crystal	symmetry	case	method	result
A15 V3Si	-	uniaxial ε_[111] = +1.6%, ε_⊥ = 0	MACE-MPA-0 (machine-learned potential)	minimum optical phonon frequency ω_min at the Γ point (imaginary modes negative) 104.0 1/cm
Sc2AsTe	R-3m, rhombohedral	-	hybrid DFT (HSE06)	DOS within ~0.2 eV of E_F 0.371 states/eV per atom; average v_F 5.821 10⁵ m/s